Formula & Symmetry & experimental value & Functional & Result \\
\hline
monoclinic HfSSe & C2/m & - & r²SCAN+D3(BJ) & calculated density 6.689 g/cc; average nearest-neighbor distance 2.582 angstrom; length of lattice vector a 13.69 angstrom; lattice constant b 3.688 angstrom; length of lattice vector c 6.385 angstrom; lattice angle β of the conventional cell 116.9 deg \\
tetragonal LiMnAs & P4/nmm & LiMnAs (LiMnP type, P4/nmm): density 4.02 g/cm³ (measured density) & PBE & calculated density 5.055 g/cc; average nearest-neighbor distance 2.517 angstrom; length of lattice vector a 3.737 angstrom; length of lattice vector c 6.436 angstrom; mean distance between the manganese site and the 12 closest atoms 2.649 angstrom \\